{"compound": "wurtzite BeO", "space_group": "P63mc", "lab value": "density = 3 g/cm³ (alpha, hexagonal), cohesive energy = 269 kcal/mol, or 5.83 eV per atom (298 K)", "method": "r2SCAN", "density [g/cm³]": 3.02, "energy above competing phases [meV/atom]": -2959, "cohesive energy [eV/atom]": 6.28}
{"compound": "CoCu3Ga6", "space_group": "P3m1", "method": "r2SCAN", "density [g/cm³]": 7.73, "energy above competing phases [meV/atom]": 19, "cohesive energy [eV/atom]": 3.47, "states at Fermi level [per eV per atom]": 0.22}
{"compound": "G-phase Nb6Ni16Si7", "method": "r2SCAN", "density [g/cm³]": 8.08, "energy above competing phases [meV/atom]": -61, "cohesive energy [eV/atom]": 5.63, "states at Fermi level [per eV per atom]": 0.63}
{"compound": "Cu3Au-type VIr3", "method": "r2SCAN", "density [g/cm³]": 18.85, "energy above competing phases [meV/atom]": 19, "cohesive energy [eV/atom]": 7.05, "states at Fermi level [per eV per atom]": 0.44}
{"compound": "Sr5V3O12F", "space_group": "P63/m", "method": "r²SCAN+rVV10", "density [g/cm³]": 4.19, "energy above competing phases [meV/atom]": -13, "cohesive energy [eV/atom]": 6.11}
{"compound": "Ba2HoCu2CoO7", "space_group": "Pmc21", "method": "r²SCAN+U", "density [g/cm³]": 6.81}
{"compound": "Y2O3", "space_group": "R-3c", "lab value": "Y2O3 (Ia-3): density = 5.01 g/cm³ (298 K), cohesive energy = 7.257 eV per atom (heats of formation)", "method": "r2SCAN", "density [g/cm³]": 5.15, "energy above competing phases [meV/atom]": 50, "cohesive energy [eV/atom]": 7.17}
{"compound": "Sc6As2S", "space_group": "C2/m", "method": "r2SCAN", "density [g/cm³]": 4.10, "energy above competing phases [meV/atom]": 3, "cohesive energy [eV/atom]": 4.86, "states at Fermi level [per eV per atom]": 0.61}
{"compound": "RuB26N27", "space_group": "Cm", "method": "r²SCAN+rVV10", "density [g/cm³]": 2.64, "energy above competing phases [meV/atom]": 77, "cohesive energy [eV/atom]": 6.84}
{"compound": "Ruddlesden-Popper Ba2ZrO4", "space_group": "I4/mmm", "method": "r2SCAN", "density [g/cm³]": 6.02, "energy above competing phases [meV/atom]": -9, "cohesive energy [eV/atom]": 6.38}
{"compound": "orthorhombic LaScO3", "space_group": "Pnma", "lab value": "density = 5.786 g/cm³ (perovskite, from unit-cell volume)", "method": "r2SCAN", "density [g/cm³]": 5.78, "energy above competing phases [meV/atom]": -62, "cohesive energy [eV/atom]": 7.12}
{"compound": "LiMn4O8", "space_group": "P2_12_12_1", "method": "r²SCAN+U", "density [g/cm³]": 4.31, "energy above competing phases [meV/atom]": 33}
{"compound": "Cu2HgO4", "space_group": "I4_1/a", "method": "r²SCAN+rVV10", "density [g/cm³]": 8.50, "energy above competing phases [meV/atom]": -12, "cohesive energy [eV/atom]": 3.53}
{"compound": "AgAlTeSe", "space_group": "I212121", "method": "r²SCAN+rVV10", "density [g/cm³]": 5.22, "energy above competing phases [meV/atom]": 27, "cohesive energy [eV/atom]": 3.57}
{"compound": "BaN2", "space_group": "C2/c", "method": "r²SCAN+rVV10", "density [g/cm³]": 5.02, "energy above competing phases [meV/atom]": -256, "cohesive energy [eV/atom]": 4.70, "states at Fermi level [per eV per atom]": 0.22}
{"compound": "SbO(PO4)", "space_group": "C2/c", "method": "r²SCAN+rVV10", "density [g/cm³]": 4.49, "energy above competing phases [meV/atom]": -104, "cohesive energy [eV/atom]": 4.90}